Computed values

a-SiO2 (4.1 OH/nm²), dimethylbis(methylcyclopentadienyl)hafnium adsorbed on a full inhibitor layer of bis(dimethylamino)dimethylsilane (bound by SiMe2(NMe2)2 + H* → SiC4H12N* + C2H7N; 2.1 per nm²), surface cell area 1.45 nm², p = 10 Pa | transition-state theory on rev-vdW-DF2//r²SCAN+rVV10 (remark: not checked against measurements; one patch of a glass that a learned potential made; the slab has a lower form; with estimated vibrations) | log10(θ) at adsorption-desorption equilibrium for the intact molecule, 250 °C, reactions ignored -7.4